Task: estimate the DFT (r2SCAN) result for LiMoO2 (C2/c).
Answer: largest local moment 0.93 μB, magnetization 0.00 T and magnetic energy difference ΔE = E_other − E_FM (lowest-energy other order) -629 meV per magnetic atom

Q: What does DFT (r2SCAN) give for Fe4 Ni1 P1 (Cmcm, No. 63)?
A: The largest local moment is 2.91 μB, the magnetization is 1.78 T, the spin polarization ratio at the Fermi energy (absolute value) is 42 % and the magnetic energy difference ΔE = E_other − E_FM (lowest-energy other order) is 13 meV per magnetic atom.

Task: estimate the DFT (PBE) result for Cu6 Ti3 W5 (P4mm, No. 99).
Answer: largest local moment 0.30 μB, magnetization 0.02 T, spin polarization ratio at the Fermi energy (absolute value) 5 % and magnetic energy difference ΔE = E_other − E_FM (lowest-energy other order) 0.0 meV per magnetic atom

Task: estimate the r2SCAN+rVV10 result for Cr1 Tl1 V1 Zr1 (F-43m, No. 216).
Answer: largest local moment 3.55 μB, magnetization 0.00 T and magnetic energy difference ΔE = E_other − E_FM (lowest-energy other order) -667 meV per magnetic atom

Q: What does r2SCAN+rVV10 give for CuFe2O4 (C2/c)?
A: The largest local moment is 3.76 μB, the magnetization is 0.16 T and the magnetic energy difference ΔE = E_other − E_FM (lowest-energy other order) is -219 meV per magnetic atom.
As measured, CuFe2O4 (phase not stated) has a saturation magnetisation of 0.17 T (298 K).

Task: estimate the r2SCAN+U result for manganese orthogermanate (Pnma, No. 62).
Answer: largest local moment 4.27 μB, magnetization 0.00 T and magnetic energy difference ΔE = E_other − E_FM (lowest-energy other order) -21.3 meV per magnetic atom

Task: estimate the DFT (r2SCAN) result for Ca1 Co2 O6 (P-31m, No. 162).
Answer: largest local moment 1.05 μB, magnetization 0.46 T, spin polarization ratio at the Fermi energy (absolute value) 100 % and magnetic energy difference ΔE = E_other − E_FM (lowest-energy other order) 11 meV per magnetic atom

Q: What does PBE+U give for As1 F1 Ni2 O4 (I41/amd, No. 141)?
A: The largest local moment is 1.73 μB, the magnetization is 0.00 T and the magnetic energy difference ΔE = E_other − E_FM (lowest-energy other order) is -9 meV per magnetic atom.